Simulation summary

According to BEEF-vdW, orthorhombic TiMoGe (titanium molybdenum germanide) in Pmmn (remark: doubtful: it includes the strain energy of another functional's geometry) has an enthalpy of formation of -0.38 eV per atom. At the r2SCAN+D3(BJ) level, InGaSb2 in Pmc21 (remark: doubtful: it includes the strain energy of another functional's geometry) shows an enthalpy of formation of -0.19 eV per atom.